First-principles data

* Sr<sub>3</sub>SeTe<sub>2</sub> [P-6m2], neutral Sr vacancy (next to 6 Te), 24-atom cell, μ<sub>i</sub> = μ<sub>i</sub>(pure element): PET-OMat-S+D3(BJ) (machine-learned potential) defect formation enthalpy ΔH<sub>f</sub> 5.56 eV